Simulation summary

crystal	space group	system	expt.	functional	result
6H-ZnS	P63mc	-	a = 3.821, c = 18.73 Å (6H)	HSE06 hybrid DFT	lattice constant a 3.836 Å; lattice constant c 18.81 Å
CaCu2O4	Pmna	Hg substituting for Cu, 1 in 8	-	HSE06 hybrid DFT	lattice constant a 5.323 Å; lattice constant b 3.962 Å; lattice constant c 8.380 Å; mean distance from the doped site to its 4 nearest neighbours 2.084 Å; change in volume per atom 2.629 %
monoclinic Al8CdMn3Si	Cm	far configuration	-	r2SCAN meta-GGA	lattice constant a 12.94 Å; lattice constant b 7.626 Å; lattice constant c 7.774 Å; shortest distance between the two Cd atoms 4.308 Å
rhombohedral In2NTi2	R-3m	-	-	r2SCAN meta-GGA	lattice constant a 3.131 Å; lattice constant c 29.06 Å; density 6.852 g/cm³; mean distance to the nearest neighbour 2.395 Å; shortest distance between two atoms 2.106 Å
orthorhombic CaCuSn	Pnma	As on the Sn site (As_{Sn}), 1/8 substitution	-	r2SCAN meta-GGA	lattice constant a 7.431 Å; lattice constant b 4.528 Å; lattice constant c 7.746 Å; mean distance from the doped site to its 4 nearest neighbours 2.708 Å; change in volume per atom -1.368 %
trigonal AgGaP2Se6	P-31c	Cd on the Ga site (Cd_{Ga}), 1/4 substitution	-	r2SCAN+D3(BJ)	lattice constant a 6.383 Å; lattice constant c 13.36 Å; mean distance from the doped site to its 6 nearest neighbours 2.806 Å; change in volume per atom 0.557 %
monoclinic GaIn7Se6Te2	Pm	Sb on the Se site (Sb_{Se}) (site 6 of 6), 1/12 substitution	-	r2SCAN+D3(BJ)	lattice constant a 7.129 Å; lattice constant b 4.109 Å; lattice constant c 16.75 Å; mean distance from the doped site to its 3 nearest neighbours 2.677 Å; change in volume per atom 0.746 %
orthorhombic AuCa2Ge4Pt3	C222	As on the Ge site (As_{Ge}) (site 1 of 3), 1/12 substitution	-	r2SCAN meta-GGA	lattice constant a 6.218 Å; lattice constant b 6.203 Å; lattice constant c 9.989 Å; mean distance from the doped site to its 4 nearest neighbours 2.532 Å; change in volume per atom 0.365 %